Computed values

[PBEsol on HSE06 geometries] wurtzite gallium(III) nitride [P6_3mc, hexagonal], Al_{Ga}–Fe_{Ga} pair, charge 0, spin 5/2, about C1 symmetry, nucleus: Ga with 4 N at 1.95 Å, 3.2 Å from the atom with the most spin: e²qQ/h for ⁶⁹Ga = -2.22 MHz, net unpaired spin inside the atomic Voronoi polyhedron = 0.014 electrons